Simulation summary

Compound; Symmetry; Case; Functional; Remark; Theoretical band gap [eV]; observed
TiSi3O8; C2/m; -; GLLB-SC; -; 3.88; -
CrOsO6; P4/mbm; -; r2SCAN+rVV10; -; 0.00; -
ordered WSe0.5Te1.5; Pm; +1.5% strain applied along the [010] axis; rev-vdW-DF2; -; 0.00; -
CdZrO3; R3c; -; HSE06@PBE; -; 4.17; -
AuSbSSe; Amm2; -; DFT-PBE; -; 0.00; -
Mg2ZnCl6; C2/m; -; PBEsol+D3(BJ); -; 4.46; -
Hf2ZrS4Se2; -; 2D sheet, uniaxial strain of +3.2% parallel to the shortest primitive vector; DFT-PBEsol; -; 0.96; -
RbF; P63/mmc; -; HSE06@PBE; -; 6.84; RbF (NaCl structure, Fm-3m): band gap 10.3 eV
YScAlN3; P3m1; -; DFT-HSE06; -; 1.26; -
ordered Sn0.125Si0.875; P-43m; (001) biaxial strain, ε = -1%; DFT (LDA); doubtful: the gap is so narrow that the bands may be crossed or inverted; 0.07; -
corundum-type Ti2O3; R-3c; (0001) biaxial strain, ε = +3%; PW91; -; 0.00; unstrained Ti2O3 (R-3c): band gap 0.1 eV
pre-perovskite PbTiO3; I4/m; -; GLLB-SC; -; 3.70; -
Sb2Se2Te; R-3m; -1.5% uniaxial strain along [1-100], other dimensions held; HSE06@PBE; -; 0.39; -
WReS4; P-6m2; 1.5 GPa; optB88-vdW; -; 0.00; -
FeCoPtNi; Pmmm; (001) biaxial strain, ε = +1%; DFT (LDA); -; 0.00; -
RbGaTe2; P63/mmc; -; DFT-PBE; -; 0.00; -